{"formula": "GaN", "sg": "P63mc, hexagonal", "case": "Li_Ga at a c-type screw threading dislocation, Burgers vector b = [0001], ξ ∥ [0001], most stable core structure found, defect spacing of 10.4 Å along the dislocation line", "xc": "HSE06 on r2SCAN geometries", "remark": "the same calculation in r2SCAN missed its lab check in Si", "dislocation binding energy with the Fermi level at the middle of the band gap, positive if attractive, defect charge -2 in the bulk and +1 at the dislocation core [eV]": 3.71, "binding energy to the dislocation in charge state +1 (positive = attractive) [eV]": 6.90, "binding energy to the dislocation in charge state 0 (positive = attractive) [eV]": 4.78, "binding energy to the dislocation in charge state -2 (positive = attractive) [eV]": 1.51}